Calculated properties

| formula | symmetry | system | functional | remark | average volume per atom [Å³/atom] |
|---|---|---|---|---|---|
| Ru-Rh-Ni-Co compound RuRhNiCo | Cmm2 | - | HSE06 | doubtful: the cell isn't fully relaxed | 13.3 |
| barium lead gold arsenide BaPbAu<sub>2</sub>As<sub>2</sub> | P-3m1 | - | PET-OMAD-S (machine-learned potential) | - | 24.8 |
| ordered Cd<sub>0.2</sub>Hg<sub>0.2</sub>Zn<sub>0.6</sub>Se | Imm2 | (001) biaxial strain, ε = +1% | Stillinger-Weber (force field) | - | 25.0 |
| WCl<sub>3</sub> (tungsten(III) chloride) | Pm-3m | - | PBEsol | - | 26.2 |